{"formula": "SrZnO2 (strontium zinc oxide)", "sg": "R-3m, No. 166", "case": "under biaxial strain of -1% in the (10-10) plane", "xc": "r2SCAN+D4", "energy relative to the unstrained cell [meV/atom]": 1.661, "mean in-plane stress, positive in tension [GPa]": -1.431}
{"formula": "CdGaAlSSe3", "sg": "P1, No. 1", "case": "under biaxial strain of +1% in the (001) plane", "xc": "DFT-PBEsol", "energy relative to the unstrained cell [meV/atom]": 0.613, "mean in-plane stress, positive in tension [GPa]": 0.395}
{"formula": "HfS3 (hafnium trisulfide)", "sg": "P21/m, No. 11", "case": "uniaxial ε_[100] = +3%, ε⊥ = 0", "xc": "rVV10", "energy relative to the unstrained cell [meV/atom]": 5.756, "uniaxial stress, positive in tension [GPa]": 2.751}
{"formula": "ordered Ge0.125Si0.875", "sg": "P-4m2, No. 115", "case": "ε_[001] = -3%, uniaxial", "xc": "WC", "energy relative to the unstrained cell [meV/atom]": 6.580, "uniaxial stress, positive in tension [GPa]": -3.249}
{"formula": "ScIn2AlN4", "sg": "R-3m, No. 166", "case": "+3.6% (0001) biaxial strain, out-of-plane dimension fixed", "xc": "DFT-PBEsol", "energy relative to the unstrained cell [meV/atom]": 41.36, "mean in-plane stress, positive in tension [GPa]": 15.60}
{"formula": "RuCo2Ni2", "sg": "R-3m", "case": "+0.8% biaxial strain in the (0001) plane", "xc": "MACE-MPA-0 (machine-learned potential)", "energy relative to the unstrained cell [meV/atom]": 2.293, "mean in-plane stress, positive in tension [GPa]": 3.812}
{"formula": "Li2O (lithium oxide)", "sg": "P42/mnm, No. 136", "case": "ε_[100] = +1.5%, uniaxial", "xc": "DFT-PBEsol", "energy relative to the unstrained cell [meV/atom]": 0.072, "uniaxial stress, positive in tension [GPa]": 0.166}
{"formula": "CaGaH5", "sg": "P21, No. 4", "case": "under biaxial strain of +1% in the (001) plane", "xc": "BLYP+D3(BJ)", "energy relative to the unstrained cell [meV/atom]": 0.547, "mean in-plane stress, positive in tension [GPa]": 0.845}